First-principles data

According to HSEsol, a (110)-oriented W4Ir5Zn surface (P4/mmm) (t_film = 7.8 Å) has a work function Φ of 5.0 eV.
According to LDA, a (001)-oriented SrAg2GeS4 surface (I222) (t_film = 11.4 Å) has a CBM depth below vacuum of 4.4 eV.